Simulation summary

1. Ga$_{2}$PtBa (space group R$\bar{3}$m, no. 166): rev-vdW-DF2 density of electronic states g(E) within roughly 0.2 eV on either side of the Fermi level 0.809 states/eV per atom, average band velocity magnitude at E$_{F}$ 4.454 10⁵ m/s
2. PbAg$_{2}$STe$_{2}$ (space group Cmc2$_{1}$, no. 36): PBEsol atomic volume 30.2 Å³/atom
3. LaAgCdSb2 (space group P3m1), +1.5% shear strain between [11-20] and [1-100]: DD-r²SCANH calculated direct gap E$_{g}$,dir 1.036 eV
4. Au$_{2}$Pd$_{3}$Zr (space group Cmmm, no. 65), +1% biaxial strain parallel to (001): LDA density of electronic states g(E) within roughly 0.2 eV on either side of the Fermi level 0.351 states/eV per atom